Computed values

oxygen interstitial (O_i) in amorphous In-Ga oxide with In:Ga = 1:5 by HISS (remark: a learned potential made the glass; not checked against measurements; a lower hop is often missed) → standard deviation over sites of the lowest single-hop barrier (charge -2, the spare oxide ion moves on) 0.40 eV